First-principles data

When the (20-21) surface of ScZr3 (space group P63/mmc, No. 194) is calculated with DFT-r2SCAN (remark: on (20−21), next to Sc and Zr), the DFT-r2SCAN energy of side-by-side H2 dissociation products is -2.17 eV.
When orthorhombic ZnSiN2 (non-spin-polarized) is calculated with DFT-r2SCAN, the D_calc is 4.91 g cm⁻³ and the cohesive energy is 4.90 eV/atom.
We ran r2SCAN+rVV10 on SbN (space group P3m1, No. 156) and found that its E_form is 0.59 eV/atom.
When the (0 0 1) surface of CdSnGeAsP (space group P1, No. 1) is calculated with r2SCAN+rVV10, the surface energy per unit area is 0.84 J/m^2.
As measured, MgO (Fm-3m) has a density of 3.579 g/cm³ (single crystal, 298 K) and a cohesive energy of 5.182 eV per atom (not a direct heat of vaporisation). When MgO (space group F-43m) is calculated with DFT-r2SCAN, the D_calc is 2.82 g cm⁻³, the formation energy with respect to competing phases is 151 meV per atom and the cohesive energy is 5.10 eV/atom.
We ran DFT-r2SCAN on CaYHfCu4Ge4 (space group Imm2, No. 44) and found that its average energy of a set of vacancies is 1.39 eV.
We ran r2SCAN+rVV10 on K3Au3I8 (space group C2/c) and found that its modulus of rigidity (G) is 4 GPa and its modulus of elasticity in tension is 12 GPa.
When the (1 0 4) surface of Sc4PdZn3 (space group P4/mmm, No. 123) is calculated with DFT-r2SCAN (remark: on (104), with the saddle 0.52 eV below the gas), the H2S dissociation barrier starting from the gas-phase molecule at the r2SCAN level is 0.00 eV.
When Cr4OsGaC2 (space group P-6m2, No. 187) is calculated with DFT-r2SCAN, the max. atomic moment is 1.30 μB, the net magnetization is 0.00 T, the absolute value of the spin polarization at EF is 0.00 % and the min(E_non-FM) − EFM is -28 meV per magnetic atom.
When chalcopyrite LiAlTe2 is calculated with DD-r2SCANH with spin-orbit coupling, the excess of the smallest direct bandgap over the fundamental bandgap at the DD-r2SCANH level is 0.00 eV.
When Cu2ZrIn (space group Fm-3m, No. 225) is calculated with DFT-r2SCAN, the modulus of rigidity (G) is 56 GPa and the modulus of elasticity in tension is 148 GPa.
We ran DFT-HSE06 on TiGe2O6 (space group P-31m) and found that its theoretical Eg is 3.74 eV.
We ran DFT-PBEsol on Cs2Th3Te6 (space group C2/m, No. 12) and found that its volume is 41.7 Å3/atom.
We ran DFT-r2SCAN on a neutral N vacancy in WC-type NbN (space group P-6m2) and found that its change in net spin moment caused by a single vacancy is 0.00 μB.
We ran DD-RSH-CAM with spin-orbit coupling on LaSI (space group Pbca, No. 61) and found that its theoretical Eg is 3.37 eV.
We ran DFT-r2SCAN on the (1 0 1) surface of Lu17Al6OsO36 (space group P1, No. 1) (remark: may be polar) and found that its surface energy per unit area is 1.68 J/m^2.
When AgSbSe (space group Pnma) is calculated with r2SCAN+rVV10, the D_calc is 5.91 g cm⁻³, the formation energy with respect to competing phases is 70 meV per atom and the cohesive energy is 2.98 eV/atom.
We ran the study of a defect in HSE06 (with r2SCAN's lattice and size correction) on a Mg interstitial in Ho3ONSe2 (space group C2/m, No. 12) (remark: 4f levels left out) and found that its donor ionisation energy EC − ED calculated with HSE06 is 0.19 eV, its HSE06 defect acceptor level above the VBM is 2.80 eV and its HSE06-calculated depth ΔE of the deepest defect level from the closer of Ec and Ev is 0.42 eV.
When the (01-12) surface of rhombohedral NaNbO3 (space group R3c, No. 161) is calculated with DFT-r2SCAN, the surface energy per unit area is 0.88 J/m^2.
When ordered GeSe0.5S0.5 (space group Pmc21, No. 26) is calculated with r2SCAN+rVV10, the D_calc is 4.75 g cm⁻³, the formation energy with respect to competing phases is 31 meV per atom and the cohesive energy is 3.70 eV/atom.
When a Cu interstitial in Pt13B2 (space group P-1, No. 2) is calculated with DFT-r2SCAN (remark: for that concentration alone, with the framework broken), the Cu–host binding energy for a single guest atom is -1.85 eV.
We ran DFT-r2SCAN on PtGeSb (space group P2/m, No. 10) and found that its D_calc is 10.14 g cm⁻³, its formation energy with respect to competing phases is 96 meV per atom, its cohesive energy is 4.41 eV/atom and its density of states at the Fermi level is 0.38 per eV per atom.
When Zr14Te13 (space group P-6m2) (no spin) is calculated with DFT-r2SCAN, the D_calc is 7.42 g cm⁻³, the cohesive energy is 4.98 eV/atom and the density of states at the Fermi level is 0.491 per eV per atom.
We ran DFT-r2SCAN on a Cl interstitial in ZrMoN (space group P4/nmm, No. 129) (remark: with one N atom pushed out of its site, with the framework broken) and found that its Cl–host binding energy for a single guest atom is -2.84 eV.